Calculated properties

With r2SCAN+rVV10, we obtain for NiAs-type MgS [P6_3/mmc, #194] a net spin moment of 0.0 μ_B/atom.
With r2SCAN, we obtain for cubic Sc3MgRu4 [Im-3m, #229] (remark: the magnetic order is undecided) a largest atomic magnetic moment of 0.25 Bohr magnetons, a J_s of 0.08 T, a Fermi-level spin polarization magnitude of 27 % and an energy change from FM to the most stable non-FM ordering of 4 meV per magnetic atom.
Calculations on monoclinic RbK3Hg4Sb4Te10Se2 [Pm, #6] with G₀W₀@r2SCAN (with r2SCAN's spin-orbit coupling added) yield a calculated G0W0+SOC direct band gap of 1.63 eV and a calculated direct QP gap minus fundamental QP gap (G_0W_0, SOC included) of 0.00 eV.
Calculations on orthorhombic RbNi2P2 [Cmcm, #63] with r2SCAN, from the Fermi surface yield a direction-averaged plasma frequency of 3.17 eV.
Calculations on triclinic Sr3MoO6 [P1, #1] with HSE06 yield a calculated band gap of 3.7 eV.
With PBEsol, we obtain for the (0 1 0) monoclinic Ni12B3P surface [Pm, #6] (nonmagnetic calculation) a surface energy per unit area of 2.6 J/m^2.
With r2SCAN+rVV10, we obtain for triclinic CuBe3AlTe5 [P1, #1] (temperature: 300) a κ_L along c at 300 K (r2SCAN-BTE) of 17.55 W m-1 K-1.
With r2SCAN, we obtain for rhombohedral RbNbO3 [R3m, #160] a ΔE_f of -2.7 eV per atom.